DFT results

Task: estimate the r2SCAN+rVV10 result for an unsupported (0001) film of hexagonal (P-3m1) La2O3, 4 cation layers thick (2 F for each of 1 O removed from each face per 53 Å² cell, 2×2, Miller indices referred to a 3.9 × 3.9 × 6.1 Å cell) (remark: not checked against measurements; it may have no barrier to the lower form; only metastable).
Answer: mean d(M–F_3c) on the higher-E_vac face 2.54 Å, mean Bader charge on F atoms coordinated to 3 cations on the higher-vacuum-level face -0.82 e, mean d(M–O_3c) on the higher-E_vac face 2.33 Å, mean Bader charge on O atoms coordinated to 3 cations on the higher-vacuum-level face -1.36 e, mean d(M–O_4c) on the higher-E_vac face 2.41 Å and mean Bader charge on O atoms coordinated to 4 cations on the higher-vacuum-level face -1.35 e